crystal & symmetry & case & theory & result \\
\hline
CsRbCd2P2 (11-20) & P-3m1 & 4.4 Å slab & HISS & ionization potential 2.61 eV \\
Ba3Cu4P4 & P-3m1 & - & vdW-DF3-opt2 & mean density of states in a window of roughly ±0.4 eV centred on EF 0.442 states/eV per atom \\
SnC & R-3m & (11-20) surface, 5.3 Å film & PBEsol & mean density of states in a window of roughly ±0.2 eV centred on EF 0.399 states/eV per atom \\
FeB (001) & Pnma & 7.9 Å slab & PBEsol & net magnetic moment μ 0.80 μB/atom \\
Pb2SnSSe2 & Imm2 & (010) surface, 12.0 Å film & vdW-DF & EA 3.10 eV \\
CoRe2O8 & P-3m1 & two-dimensional crystal, thickness of 2 layers & LDA & work function Φ 6.80 eV \\
PdIn2 & I4/mcm & V_{In} (q = 0) defect, In-rich case, periodic cell with 24 atoms & PET-MAD-S 1.6 (machine-learned potential) & formation energy E_f 0.90 eV \\
Sr2AgAl & P2_1/m & - & PBEsol & calculated electronic band gap 0.00 eV \\
LiBaInCl6 & P312 & Se_{Cl} defect, x_Se = 16.7% & r²SCAN & total magnetization of the cell 1 μ_B; max. atomic spin moment ms 0.606 μ_B \\
Cd4ZnSeTe4 & I-4m2 & Al_{Cd} defect (next to 4 Te), on 1 of 20 sublattice sites & LDA & calculated maximum gap around the Fermi energy 0.444 eV; calculated electronic gap between occupied and empty levels 0.000 eV \\
In2Al3P5 & C2 & (100) surface, 4.4 Å film & PBEsol & EA 4.04 eV \\
TaW4N5 & P-6m2 & V_{N} (q = 0) defect (site 3 of 3), 40-site supercell & vdW-DF-cx & mean density of states in a window of roughly ±0.4 eV centred on EF 0.404 states/eV per atom \\